First-principles data

r2SCAN+rVV10 predicts that the band of the antisymmetric Mo-N stretch of N bonded to two C and Mo (mixed with the symmetric N-C stretch of CH3 bonded to N; rock of CH3 bonded to N; one mode per cell) at the reacting site after the step O-Mo(NMe2)3* → O-MoH(NMe2)2* + MeN=CH2 (earlier: Mo(NMe2)4 binds at O-H and loses NMe2 as HNMe2) on α-cristobalite SiO2(101) with 4.9 single silanols per nm² (1.6 nm² cell) (remark: the product may have lower forms) has an average length of the stretching bonds of 1.901 angstrom, a Cartesian force constant of the bonded pair projected onto the bond axis of 21.0 eV/Å² and a contrib. of named motion to band of 44 %.